formula	case	method	remark	result
gas-phase insertion pathway from SiHCl3 + SiH2 to SiH2ClSiHCl2	-	r2SCAN-D4//ωB97X-D3(BJ)	-	H(products) − H(reactants) at 298 K -237.9 kJ mol⁻¹
homogeneous gas reaction in which IrH(PF3)3 oxidatively adds H2 to afford IrH3(PF3)3	-	PBE0-D3(BJ)//ωB97X-D3(BJ)	the same calculation in ωB97M-V missed its lab check on transition metals' reaction enthalpies	H(products) − H(reactants) at 298 K -124.1 kJ mol⁻¹
gas-phase oxidative addition Rh(C2H4)(acac) + SiH2Cl2 → Rh(SiH2Cl)(C2H4)(acac)Cl	acac: acetylacetonate	ωB97M-V//ωB97X-D3(BJ)	this method missed its lab check on transition metals' reaction enthalpies; the bond is only partly broken in the product	H(products) − H(reactants) at 298 K -117.5 kJ mol⁻¹; Gibbs free energy change for the reaction at 100 °C and 1 bar -48.4 kJ mol⁻¹; Gibbs free energy change for the reaction at 200 °C and 1 bar -29.4 kJ mol⁻¹; Gibbs free energy change for the reaction at 300 °C and 1 bar -10.6 kJ mol⁻¹; Gibbs free energy change for the reaction at 400 °C and 1 bar 8.1 kJ mol⁻¹
the gas-phase ligand exchange SiF4 + AlCl3 → SiClF3 + AlCl2F	-	PBE0-D3(BJ)//ωB97X-D3(BJ)	not checked against measurements	H(products) − H(reactants) at 298 K 30.8 kJ mol⁻¹